Simulation summary

- LiAs in P21/c, holes: HSE06 + spin-orbit coupling Seebeck coefficient at 300 K (doping 1e+18 per cm³) 499 μV/K, Seebeck coefficient at 300 K (doping 1e+19 per cm³) 302 μV/K, Seebeck coefficient at 300 K (doping 1e+20 per cm³) 119 μV/K, Seebeck coefficient at 300 K (doping 1e+21 per cm³) 30 μV/K
- carborundum in P6$_3$mc: DFT-HSE06 electronic permittivity 6.43, refractive index 2.54, birefringence 0.044, reflectance below the gap 0.189, electronic polarisability 3.18 Å³ per formula unit; vs experiment: SiC (3C, F-43m): electronic permittivity = 6.52 (index squared extrapolated to zero photon energy, refractive index extrapolation); SiC (phase not stated): refractive index = 2.67 (infrared); SiC (α (4H or 6H)): size of the birefringence = 0.043 (single crystal, at 589 nm)
- NbCu$_3$SeS$_3$ in R3m: DFT-r2SCAN isochoric specific heat at 298 K 0.396 J/(g K)
- PbRb$_4$O$_4$ in P$\bar{1}$: DFT-r2SCAN rms displacement at 298 K (O, a) 0.147 Å, rms displacement at 298 K (O, b) 0.148 Å, rms displacement at 298 K (O, c) 0.155 Å
- PbZrO3 in Cm: DFT-r2SCAN spontaneous polarisation 67.1 μC/cm², switching barrier upper bound 22.9 meV/atom, polar well depth upper bound 22.9 meV/atom, ideal switching field upper bound 5.7 MV/cm, non-polar reference's energy above the crystal 22.9 meV/atom
- Al$_3$Au$_4$ in I4/mmm: DFT-r2SCAN plasma energy 4.8 eV, root mean square Fermi speed 1.05 ×10⁶ m/s, states of both spins at Fermi level 0.13 per eV per atom, electron phonon coupling lambda 0.32, transport electron phonon coupling 0.36, phonon energy below which half of the transport coupling lies 5.1 meV
- Sn$_5$CaTe$_6$ in C2/m, electron transport: HSE06 + spin-orbit coupling Seebeck coefficient at 300 K (doping 1e+18 per cm³) -279 μV/K, Seebeck coefficient at 300 K (doping 1e+19 per cm³) -177 μV/K, Seebeck coefficient at 300 K (doping 1e+20 per cm³) -115 μV/K, Seebeck coefficient at 300 K (doping 1e+21 per cm³) -33 μV/K
- BaCu8As4 in I4/m: DFT-PBEsol highest phonon energy 32 meV
- BaY2O4 in Pnma, holes: r2SCAN + spin-orbit coupling Seebeck coefficient at 600 K (doping 1e+18 per cm³) 772 μV/K, Seebeck coefficient at 600 K (doping 1e+19 per cm³) 574 μV/K, Seebeck coefficient at 600 K (doping 1e+20 per cm³) 376 μV/K, Seebeck coefficient at 600 K (doping 1e+21 per cm³) 188 μV/K
- ScMg$_2$BiO$_6$ in R3: DFT-r2SCAN vibrational free energy (50 K) 68 meV/atom, vibrational free energy (100 K) 67 meV/atom, vibrational free energy (200 K) 60 meV/atom, vibrational free energy (298 K) 46 meV/atom, vibrational free energy (600 K) -32 meV/atom, vibrational free energy (1000 K) -192 meV/atom
- hexagonal tripotassium bismuthide in P6$_3$/mmc: r2SCAN+rVV10 (remark: has imaginary modes) most imaginary phonon frequency -16 cm-1, highest phonon frequency 141 cm-1, highest longitudinal phonon frequency at gamma 133 cm-1
- ordered InAs$_{0.25}$P$_{0.75}$ in P$\bar{4}$3m: r2SCAN and r2SCAN+rVV10 largest Pockels coefficient 3.06 pm/V, largest n3r 100 pm/V, largest n3r over the permittivity along the field 7.64 pm/V, refractive index 3.202